PET-OMat-S+D3(BJ) (machine-learned potential) predicts that In3AlNSb3 (R3m, rhombohedral) (remark: doubtful: the cell is unstable against strain in DFT) has a shear modulus (Hill average) of 16.38 GPa, a Young's modulus (Hill average) of 44.24 GPa, an elastic constant C11 of 72.50 GPa, an elastic constant C12 of 29.66 GPa, an elastic constant C13 of 37.83 GPa and an elastic constant C33 of 93.46 GPa.
PET-OMAD-S+D3(BJ) (machine-learned potential) gives YScGa2N4 (R-3m) a shear modulus (Hill average) of 78.30 GPa, a Young's modulus (Hill average) of 208.4 GPa, an elastic constant C11 of 372.1 GPa, an elastic constant C12 of 158.2 GPa, an elastic constant C13 of 104.5 GPa and an elastic constant C33 of 374.6 GPa.
PBE+D3(BJ) predicts that SnSSe (C2/m, monoclinic) has a shear modulus (Hill average) of 20.83 GPa and a Young's modulus (Hill average) of 51.89 GPa.
SevenNet-0+D3(BJ) (machine-learned potential) gives Ti2N2FBr (Pmm2) a shear modulus (Hill average) of 31.01 GPa, a Young's modulus (Hill average) of 78.57 GPa and a Poisson's ratio (Hill average) of 0.267.
PBE+D3 gives magnesium telluride (Fm-3m, cubic) (initialized in the P3221 phase) a shear modulus (Hill average) of 34.06 GPa, a Young's modulus (Hill average) of 83.37 GPa and an energy relative to the rocksalt structure of 2.00 meV/atom.
MACE-MPA-0 (machine-learned potential) gives PbSi2Ge3 (C222, orthorhombic) a shear modulus (Hill average) of 23.10 GPa, a Young's modulus (Hill average) of 60.61 GPa, a highest zone-centre vibration of the computed cell of 294.9 cm⁻¹ and an energy relative to the I-4m2 order of 12.78 meV/atom.
PET-OMAD-S (machine-learned potential) predicts that AlSc2Y2N5 (R3m, rhombohedral) has a shear modulus (Hill average) of 123.7 GPa, a Young's modulus (Hill average) of 304.4 GPa, an elastic constant C11 of 355.7 GPa, an elastic constant C12 of 117.8 GPa, an elastic constant C13 of 89.04 GPa and an elastic constant C33 of 392.9 GPa.
SevenNet-l3i5 (machine-learned potential) gives SiGe3S8 (C2, monoclinic) a shear modulus (Hill average) of 14.59 GPa, a Young's modulus (Hill average) of 34.65 GPa, a Poisson's ratio (Hill average) of 0.188, a longitudinal speed of sound in a polycrystal of 3.646 km/s, a transverse speed of sound in a polycrystal of 2.261 km/s and an elastic Debye temperature of 256.0 K.